Simulation summary

InGa2Rh (No. 119) by MACE-MPA-0 (machine-learned potential) (remark: without LO-TO splitting) → ω_max(Γ) 166 cm⁻¹